Simulation summary

Q: What does DFT-PBEsol give for LaY5Al2O12 (space group Cm, No. 8) (remark: doubtful)?
A: The direction-averaged hole mass mh (harmonic mean) is 1.944 m_0.